Computed values

HSEsol run on SnGe in Cm, Bi substituting for Ge (next to 2 Ge and 2 Sn), 1 in 18 finished: density of states within about 0.4 eV of the Fermi level = 0.109 states/eV per atom